Calculations on NaSr4Ta3O12 (space group Im-3m) with PBEsol yield an atomic volume of 13.3 A^3/atom.
Calculations on Ti2TaMoNi2 (space group P4mm) with r2SCAN yield an atomic volume of 14.5 A^3/atom.
With r2SCAN, we obtain for monoclinic CoTa (space group P2_1/m, #11) an avg. NN distance at the Co site (12 neighbors) of 2.761 Å.
With HSE06, we obtain for trigonal Al4In2As5Sb (space group P3m1, #156) (P = 2 GPa) a (V − V_0)/V_0 of -2.816 %.